At the r²SCAN on r²SCAN+rVV10 geometries level, a slab model of the monoclinic Hf0.5Zr0.5O2 (-111) surface (P21/c, free-standing, 6 cation layers) (Hf and Zr in alternate planes, bare, doped with 2 In for Hf and 1 O vacancy per 44 Å² cell, dopants in the outermost cation layer) (remark: not checked against measurements) shows an E_sol per In (bixbyite In2O3 → monoclinic HfO2) of 0.115 eV per In and a Δ(E_vac,near − E_vac,far) on doping (faces near to and far from the dopants) of -0.57 eV.

According to r²SCAN on r²SCAN+rVV10 geometries, a free-standing wurtzite (P6_3mc) GaN(10-10) slab with 6 cation layers (2×1 cell, bare, doped with 1 In for Ga per 33 Å² cell, dopants in the middle layers) (remark: not checked against measurements) has a solution energy (taking up wurtzite InN and giving off wurtzite GaN) of 0.381 eV per In and a doping-induced change in vacuum-level offset (absolute value) of 0.10 eV.

At the PBEsol on r²SCAN+rVV10 geometries level, a freestanding rutile-type SnO2 (P42/mnm) nanosheet with (110) faces and a thickness of 6 cation layers (2×1 cell, bare, doped with 2 In for Sn and 1 O vacancy per 43 Å² cell, dopants in the middle layers) (remark: not checked against measurements) shows a solution energy (taking up bixbyite In2O3 and giving off rutile SnO2) of 1.114 eV per In and a doping-induced change in vacuum-level offset (absolute value) of 0.01 eV.